crystal  space group  case  functional  remark  result
Pb4 S2 Se3 Sn2 Te1  Amm2  -  LAK  doubtful: it includes the strain energy of another functional's geometry  enthalpy of formation -0.5 eV atom⁻¹
Ga2 Sn3 Sr3  P21/m  In(Sn) center (9-fold site), 1 in 12  MACE-MPA-0+D3(BJ) (machine-learned potential)  -  substitutional energy 0.5 eV
Al2 Li2 S3 Se1  C2  -  hybrid DFT (HSE06)  doubtful  direction-averaged hole mass m_h (harmonic mean) 0.722 mₑ
Ba4 Cu1 F4 Fe1 O4  Cmmm  -  N12  doubtful: it includes the strain energy of another functional's geometry  ΔH_mix relative to Ba2CuO2F2 (I4/mmm) and Ba2FeO2F2 (I4/mmm) -34.63 meV/atom